formula	space group	theory	bulk modulus [GPa]
SSe₂Y₂	Immm, no. 71	r2SCAN+rVV10	51